Simulation summary

formula & case & method & remark & top-interface CBO shift from the stoichiometric-interface value [eV] \\
\hline
ferroelectric Pca2_1 Hf$_{0.5}$Zr$_{0.5}$O$_2$(001) film sandwiched between N-terminated TiN(111) electrodes under short-circuit conditions & 8 cation planes thick, ordered alloy, rock-salt TiN strained to fit the film, abrupt single-domain model, polarization counted from cubic fluorite, with 1/2 O added and 1/2 H added for each outermost cation at its top interface, polarized away from the top interface & RPBE on r2SCAN+rVV10 geometries & not checked against measurements; an electrode reconstructed; an electrode reconstructed in the reference capacitor & 0.53 \\
a shorted capacitor of polar (Pca21) Hf0.5Zr0.5O2 (001) between Ta-ended TaN(111) electrodes & 8 cation planes thick, ordered alloy, rock-salt TaN strained to fit the film, abrupt single-domain model, polarization counted from cubic fluorite, with 1/2 O removed for each outermost cation at its top interface, polarized away from the top interface & r2SCAN+rVV10 & not checked against measurements; an electrode reconstructed; an electrode reconstructed in the reference capacitor & 0.26 \\
ferroelectric Pca2_1 Hf$_{0.5}$Zr$_{0.5}$O$_2$(001) film sandwiched between W(110) electrodes under short-circuit conditions & 8 cation planes thick, ordered alloy, bcc W strained to fit the film, single domain, polarization counted from cubic fluorite, with Ge in place of all the outermost cations at its top interface, polarized toward the top interface & PBEsol on r2SCAN+rVV10 geometries & not checked against measurements; an interface reacted & -0.56 \\
a shorted capacitor of polar (Pca21) Hf0.5Zr0.5O2 (001) between RuAl(110) electrodes & 8 cation planes thick, ordered alloy, CsCl-type RuAl strained to fit the film, abrupt single-domain model, polarization counted from cubic fluorite, with 1 O removed for each outermost cation at its top interface, polarized away from the top interface & RPBE on r2SCAN+rVV10 geometries & not checked against measurements & -0.13 \\